{"compound": "monoclinic Li3RaSb2 (lithium radium antimonide)", "space_group": "C2/m", "method": "r2SCAN+rVV10", "mean atoms-in-molecules (AIM) charge on Li [e]": 0.86, "mean atoms-in-molecules (AIM) charge on Ra [e]": 1.31, "mean atoms-in-molecules (AIM) charge on Sb [e]": -1.95}
{"compound": "tetragonal intermetallic Pd2AgZn3", "space_group": "P4/mmm", "method": "r2SCAN", "mean atoms-in-molecules (AIM) charge on Pd [e]": -0.49, "mean atoms-in-molecules (AIM) charge on Ag [e]": -0.26, "mean atoms-in-molecules (AIM) charge on Zn [e]": 0.41}
{"compound": "orthorhombic CaPtZn2Ge (calcium platinum zinc germanide)", "space_group": "Imm2", "method": "r2SCAN", "mean atoms-in-molecules (AIM) charge on Ca [e]": 1.43, "mean atoms-in-molecules (AIM) charge on Pt [e]": -1.15, "mean atoms-in-molecules (AIM) charge on Zn [e]": 0.05, "mean atoms-in-molecules (AIM) charge on Ge [e]": -0.39}
{"compound": "C2H10F10N2Np2", "space_group": "C2/c", "method": "r2SCAN+rVV10", "mean atoms-in-molecules (AIM) charge on N [e]": -1.16, "mean atoms-in-molecules (AIM) charge on H [e]": 0.35, "mean atoms-in-molecules (AIM) charge on Np [e]": 2.85, "mean atoms-in-molecules (AIM) charge on C [e]": 0.30, "mean atoms-in-molecules (AIM) charge on F [e]": -0.75}